## Sr7Zn2S8 [R-3m], no spin
DFT (r2SCAN) results
density: 3.72 g/cm³
cohesive energy: 4.34 eV/atom

## tetragonal Tb$_5$SiTe$_4$ [I4/m]
r2SCAN+rVV10 results
elongation of the equilibrium shape: 1
flatness of the equilibrium shape: 1.03
share of the equilibrium shape on its main form of face: 43 %
mean surface energy of the equilibrium shape: 0.71 J/m²
formation energy of a 5 nm particle: -1.349 eV per atom
sphericity of the equilibrium shape: 0.85